DFT results

compound; case; method; remark; result
low-density amorphous InGaZnO₄ (5.53 g/cm³); O atom (bonded to 3 In and 1 Zn at 2.00 to 2.49 Å), melt-quench model no. 1, without defects; HSE06 on r²SCAN geometries; "such values missed their lab check; a learned potential made the glass"; C_Q (e²qQ/h) of ¹⁷O -2.65 MHz
amorphous indium gallium zinc oxide with an atomic ratio of In:Ga:Zn = 1:1:4; "O atom (bonded to 3 In and 1 Ga; 2.83 Å from the defect) at an O vacancy (charge +2; the missing O was bonded to 1 In and 3 Zn; nearest metals Zn at 2.4 Å, Zn at 2.4 Å, Zn at 2.4 Å, In at 2.6 Å and Zn at 3.1 Å)"; LAK on r²SCAN geometries; "such values missed their lab check; a learned potential made the glass; includes a lasting rearrangement of the glass"; C_Q (e²qQ/h) of ¹⁷O 2.25 MHz
amorphous In-Ga-Zn oxide (In:Ga:Zn = 10:1:1); "O atom (bonded to 3 In and 1 Zn; 2.77 Å from the defect) at an O vacancy holding two H (charge 0; as two H on metals; the missing O was bonded to 3 In and 1 Zn; nearest metals In at 2.1 Å, In at 2.2 Å, Zn at 2.3 Å, In at 3.1 Å and In at 3.2 Å)"; HSE06 on r²SCAN geometries; "such values missed their lab check; a learned potential made the glass"; C_Q (e²qQ/h) of ¹⁷O 3.92 MHz
amorphous In-Ga-Zn oxide (In:Ga:Zn = 1:1:2); "O atom (of a hydroxyl; neighbours Zn at 1.91 Å (which has 4 O), Zn at 2.05 Å (5 O); H at 0.966 Å; 0.97 Å from the defect) at interstitial H (charge -1; as a hydroxyl; nearest metals Zn at 2.5 Å, Zn at 2.6 Å, Ga at 2.9 Å, In at 3.4 Å and Ga at 3.5 Å)"; r2SCAN; "such values missed their lab check; a learned potential made the glass; metals trap two of the electrons, and in HSE06 such forms are almost never as stable as charge +1; the sign means little, as η is near 1"; "C_Q (e²qQ/h) of ¹⁷O 7.17 MHz; asymmetry ηQ of the quadrupole coupling tensor 0.95"